Simulation summary

Task: estimate the r2SCAN+rVV10 result for CsPbCl3 (100) deposited on CuInS2 (110), coincidence cell 2.
Answer: work of separation 0.488 J/m², shortest distance across 2.45 Å and interface dipole -0.974 eV

Q: What does r2SCAN+rVV10 give for Pnma Sb2S3(100) on F-43m AlSb(110)?
A: The work of separation is 0.469 J/m², the shortest distance across is 2.31 Å and the interface dipole is -0.135 eV.

Q: What does r2SCAN+rVV10 give for Bi2Te2S (0001) deposited on triclinic HfZrO4 (001) [baddeleyite (001)]?
A: The work of separation is 0.353 J/m², the shortest distance across is 3.00 Å and the interface dipole is -0.425 eV.

Q: What does r2SCAN+rVV10 give for Sn (100) deposited on LiZn (110), coincidence cell 3?
A: The work of separation is 1.42 J/m², the shortest distance across is 2.70 Å and the contact potential is 0.322 eV.

Task: estimate the r2SCAN+rVV10 result for Fm-3m KBr(100) on Pm-3m BaSnO3(100).
Answer: work of separation 0.430 J/m², shortest distance across 2.79 Å and interface dipole -0.714 eV

Task: estimate the r2SCAN+rVV10 result for Cu2WS4 (001) deposited on tetragonal BaTiO3 (110).
Answer: work of separation 0.302 J/m², shortest distance across 2.75 Å and interface dipole 0.0237 eV

Q: What does r2SCAN+rVV10 give for ε-GaSe (0001) deposited on YF3 (101)?
A: The work of separation is 0.282 J/m², the shortest distance across is 2.90 Å and the interface dipole is -0.245 eV.

Task: estimate the r2SCAN+rVV10 result for I4/mmm Ba4As2O(001) on Ia-3 Y2O3(110).
Answer: work of separation 1.26 J/m², shortest distance across 2.52 Å and interface dipole 0.713 eV